First-principles data

## ZrCuAgSe3 (P2_1/m)
r2SCAN meta-GGA results
occupied Se 4p band center relative to the valence band maximum: -3.42 eV

## In5KSe8 (C2/m)
r2SCAN+rVV10 results
occupied Se 4p band center relative to the valence band maximum: -2.07 eV

## Al3AgAs2Se2 (P-4m2)
r2SCAN meta-GGA results
occupied As 4p band center relative to the valence band maximum: -2.84 eV
4p orbital population per Se atom (occupied states): 4.7
occupied Se 4p band center relative to the valence band maximum: -3.04 eV

## Ga2MnBr4Cl4 (C2/m)
r2SCAN+U+rVV10 results
occupied Br 4p band center relative to the valence band maximum: -1.30 eV
3p orbital population per Cl atom (occupied states): 5.4
occupied Cl 3p band center relative to the valence band maximum: -2.40 eV

## PaHI6 (C2/m)
r2SCAN+rVV10 results
occupied I 5p band center relative to the valence band maximum: -1.69 eV

## Zr6Ba2BBr17 (I4/m)
r2SCAN+rVV10 results
occupied Br 4p band center relative to the valence band maximum: -3.71 eV

## BaPdNp2S4 (Cmcm)
r2SCAN meta-GGA results
occupied Np 5f band center relative to the valence band maximum: -0.74 eV
3p orbital population per S atom (occupied states): 4.7
occupied S 3p band center relative to the valence band maximum: -3.91 eV

## CaYCuTe2S (Cmcm)
r2SCAN meta-GGA results
occupied Te 5p band center relative to the valence band maximum: -2.51 eV
3p orbital population per S atom (occupied states): 5.0
occupied S 3p band center relative to the valence band maximum: -3.81 eV

## CeAg2NaCl6 (P2_1/c)
r2SCAN+U results
occupied Cl 3p band center relative to the valence band maximum: -3.16 eV

## KTl2CuCl5 (I4cm)
r2SCAN+U+rVV10 results
occupied Cu 3d band center relative to the valence band maximum: -3.69 eV
3p orbital population per Cl atom (occupied states): 5.5
occupied Cl 3p band center relative to the valence band maximum: -2.22 eV

## La(SH)S (P21/m)
r2SCAN meta-GGA results
occupied S 3p band center relative to the valence band maximum: -1.65 eV

## PuRbTe2 (R-3m)
r2SCAN+rVV10 results
occupied Te 5s band center relative to the valence band maximum: -10.70 eV
5p orbital population per Te atom (occupied states): 4.6
occupied Te 5p band center relative to the valence band maximum: -2.34 eV

## InKSe2 (C2/c)
r2SCAN+rVV10 results
occupied Se 4p band center relative to the valence band maximum: -1.42 eV

## C6H10AuCl (P4_1)
r2SCAN+rVV10 results
occupied Cl 3p band center relative to the valence band maximum: -2.02 eV

## ZnGdFrTe3 (Cmcm)
r2SCAN+rVV10 results
occupied Te 5s band center relative to the valence band maximum: -10.50 eV
5p orbital population per Te atom (occupied states): 4.8
occupied Te 5p band center relative to the valence band maximum: -1.81 eV

## Tl6Hg2SeS2 (C2/m)
r2SCAN+rVV10 results
occupied Se 4p band center relative to the valence band maximum: -2.43 eV
3p orbital population per S atom (occupied states): 4.6
occupied S 3p band center relative to the valence band maximum: -2.63 eV

## La2BaSe4 (Cmcm)
r2SCAN+rVV10 results
occupied Se 4p band center relative to the valence band maximum: -1.33 eV

## UPd3Fr2S6 (Fmmm)
r2SCAN+rVV10 results
occupied S 3p band center relative to the valence band maximum: -3.28 eV

## Bi2CeCs2S6 (C2/m)
r2SCAN+rVV10 results
occupied Bi 6s band center relative to the valence band maximum: -9.55 eV
6p orbital population per Bi atom (occupied states): 2.1
3p orbital population per S atom (occupied states): 4.7
occupied S 3p band center relative to the valence band maximum: -1.70 eV

## KAuThTe3 (Cmcm)
r2SCAN+rVV10 results
occupied Th 5f band center relative to the valence band maximum: -1.31 eV
5s orbital population per Te atom (occupied states): 1.7
occupied Te 5s band center relative to the valence band maximum: -10.80 eV
5p orbital population per Te atom (occupied states): 4.6
occupied Te 5p band center relative to the valence band maximum: -2.26 eV

## UAg2Br6 (R-3)
r2SCAN+U results
occupied Br 4p band center relative to the valence band maximum: -2.26 eV

## RbCuZrS3 (Cmcm)
r2SCAN meta-GGA results
occupied S 3p band center relative to the valence band maximum: -3.29 eV

## TlRbTeSe4 (Cm)
r2SCAN+rVV10 results
occupied Te 5s band center relative to the valence band maximum: -10.76 eV
5p orbital population per Te atom (occupied states): 3.7
occupied Te 5p band center relative to the valence band maximum: -2.88 eV
4p orbital population per Se atom (occupied states): 4.4
occupied Se 4p band center relative to the valence band maximum: -2.62 eV

## ZnBi2Cs2Se5 (Pnma)
r2SCAN+rVV10 results
occupied Zn 3d band center relative to the valence band maximum: -6.19 eV
4p orbital population per Se atom (occupied states): 4.9
occupied Se 4p band center relative to the valence band maximum: -1.72 eV